DFT results

## RuNiMgGa [F-43m]
r²SCAN results
calculated density: 7.965 g/cm3
mean nearest-neighbour (NN) spacing: 2.581 angstrom
unit-cell edge length a: 5.959 angstrom
avg. NN distance at the Mg site (8 neighbors): 2.581 angstrom

## Al2PSb [R3m]
LDA results
volume per atom: 24.0 Å³ per atom

## WNb2Rh3 [P4/mmm]
SevenNet-l3i5 (machine-learned potential) results
elastic stiffness coefficient c44: 61.48 GPa
Poisson's ratio (Voigt–Reuss–Hill average): 0.403
longitudinal sound velocity v_l (polycrystalline): 5.112 km s⁻¹
transverse sound velocity v_t of the polycrystalline aggregate: 2.061 km s⁻¹
Debye temperature Θ_D from the average sound velocity: 277.1 K

## ordered GeS₀.₄Se₀.₆ [I4/mmm]
HSE06 results
formation enthalpy: -0.13 eV per atom

## Zr₂Si₂TeSe [P4mm]
PBEsol results
remark: without LO-TO splitting
highest phonon wavenumber at q = 0 (without LO–TO splitting): 338 cm^-1

## AsF₄ [P1], pressurized to 6 GPa
r2SCAN+D3(BJ) results
volume per atom: 11.3 Å³ per atom

## zinc-blende GaN [F-43m]
HSE06 results
calculated E_gap: 3.04 eV
expt.: band gap = 3.3 eV (cubic)

## MgCdS2 [R3m], +1% uniaxial strain along [0001], other dimensions held
evGW0@r2SCAN results
calculated E_gap: 3.43 eV

## ScGaAl₂N₄ [Cm], ε = -3% along [001], all other strain components zero
DD-RSH-CAM results
calculated lowest direct bandgap: 5.346 eV

## Cr₄N [Cmmm]
MACE-MPA-0 (machine-learned potential) results
remark: without LO-TO splitting
highest phonon wavenumber at q = 0 (without LO–TO splitting): 617 cm^-1

## ordered AlAs₀.₈Sb₀.₂ [I4̄]
HSE06 results
calculated E_gap: 1.99 eV

## Sr3V2O6 [I4/mmm]
PBEsol results
remark: doubtful; without LO-TO splitting
highest phonon wavenumber at q = 0 (without LO–TO splitting): 584 cm^-1

## HfZr₄Zn [P4/mmm]
PBEsol results
compression modulus: 102 GPa

## NiLa₃O [Pm3̄m]
vdW-DF2 results
formation enthalpy: -1.16 eV per atom

## Zn₃In₃AsP₂Te₃ [Cm]
HISS results
calculated E_gap: 1.59 eV

## Mg₂Cd₂ZnTe₅ [R3m]
PBEsol results
volume per atom: 32.6 Å³ per atom

## CsTiO6Cl [P312], +2.4% biaxial strain in the (0001) plane
PBEsol results
remark: without LO-TO splitting
highest phonon wavenumber at q = 0 (without LO–TO splitting): 709 cm^-1

## La₂PdZnAs₂O₂ [P4̄m2], under biaxial strain of +1.6% in the (110) plane
r²SCAN results
unit-cell edge length a: 4.114 angstrom
lattice constant c: 9.053 angstrom
calculated density: 6.846 g/cm3
mean nearest-neighbour (NN) spacing: 2.469 angstrom
smallest first-neighbour distance of arsenic: 2.549 angstrom
d_max from As to its first coordination shell: 2.549 angstrom

## YIr2Sn [I4/mmm]
PBEsol results
formation enthalpy: -0.53 eV per atom

## TiWP₂ [P3̄m1]
optB88-vdW results
mean density of states in a window of roughly ±0.2 eV centred on E_F: 0.474 states/eV per atom
average Fermi velocity: 3.128 10⁵ m/s

## WMoRu₃Ir₃ [Amm2]
r²SCAN results
resistivity ρ at 300 K: 11.3 μΩ cm

## K2PbZrTe4 [P2/m]
TPSSh results
volume per atom: 35.7 Å³ per atom

## Mg₂Mn₃O₈ [P6₃mc]
HISS results
maximum site-projected spin moment: 2.741 Bohr magnetons

## Al₄GaN₃O₃ [Pmm2]
r²SCAN results
static ε_r: 6.9